{"formula": "Al1 B1 Cu2 Se4", "sg": "#82", "xc": "an optimally tuned hybrid (PBE-based)", "tuned SR EXX fraction [%]": 25.9, "spread Ω of the Wannier function used in the optimal tuning [Å²]": 4.27}